Calculated properties

Formula & System & Functional & Remark & log10(θ) at adsorption-desorption equilibrium for the intact molecule, 250 °C, reactions ignored \\
\hline
amorphous SiO$_{2}$ surface bearing 4.1 OH groups per nm² & PCl3 adsorbed, at a gas pressure of 10 Pa, in a 1.45 nm² simulation cell & transition-state theory on ωB97M-V//r2SCAN+rVV10 & not checked against measurements; one patch of a glass that a learned potential made; the slab has a lower form & -6.2 \\
a-Si$_{3}$N$_{4}$ with 4.3 NH$_{2}$/nm² and 4.3 NH/nm² & 1,2,4-triazole adsorbed, at a gas pressure of 10 Pa, in a 1.16 nm² simulation cell & transition-state theory on optB88-vdW//r2SCAN+rVV10 & not checked against measurements; one patch of a glass that a learned potential made; the slab has a lower form & -2.8 \\
amorphous Al$_{2}$O$_{3}$ surface bearing 7.2 OH groups per nm² & BCl3 adsorbed, at a gas pressure of 10 Pa, in a 1.11 nm² simulation cell & transition-state theory on ωB97M-V//r2SCAN+rVV10 & not checked against measurements; includes a surface proton's move; one patch of a glass that a learned potential made; the slab has a lower form & 0.0 \\
bare W(110) & HfCl4 adsorbed on a full inhibitor layer of thiophene (bound by thiophene → C4H4S*; 2.7 per nm²), less one molecule per cell,, 1.48 nm² cell, gas at 10 Pa & transition-state theory on r2SCAN+rVV10 & not checked against measurements; with estimated vibrations & 0.0 \\
Cu$_{2}$O(100) surface bearing 5.6 bridging OH groups per nm², representing the native oxide of copper & isopropoxodimethylaluminium adsorbed, at a gas pressure of 10 Pa, in a 1.43 nm² simulation cell & transition-state theory on optB88-vdW//r2SCAN+rVV10 & not checked against measurements; includes a rearrangement of the surface & -0.3 \\
bare TiN(100) & benzenethiol adsorbed, 1.16 nm² cell, gas at 10 Pa & transition-state theory on rev-vdW-DF2//r2SCAN+rVV10 & not checked against measurements & -4.1 \\
clean (110) facet of Mo & bis(dimethylamino)dimethylsilane adsorbed, at a gas pressure of 10 Pa, in a 1.12 nm² simulation cell & transition-state theory on optB88-vdW//r2SCAN+rVV10 & not checked against measurements; crowded by its periodic images & -2.8 \\
bare Ru(0001) & (cyclopentadienyl)tris(dimethylamido)hafnium adsorbed on a full inhibitor layer of isopropanol (bound by iPrOH → C3H7O* + ½ H2; 3.8 per nm²), less one molecule per cell,, 1.57 nm² cell, gas at 10 Pa & transition-state theory on r2SCAN+rVV10 & not checked against measurements; with estimated vibrations & -4.7 \\